Computed values

Crystal; Case; Method; Remark; Quadrupole coupling C_Q of ⁶⁷Zn [MHz]; Field-gradient asymmetry η
a-GaZnO (Ga:Zn = 1:5); "Zn atom (bonded to 4 O; 3.43 Å from the defect) at an O vacancy (charge 0; the missing O was bonded to 1 Ga and 3 Zn; nearest metals Zn at 1.4 Å, Zn at 1.8 Å, Zn at 1.9 Å, Ga at 3.0 Å and Zn at 3.4 Å)"; r2SCAN meta-GGA; "such values missed their lab check; a learned potential made the glass; includes a lasting rearrangement of the glass"; 19.7; 0.22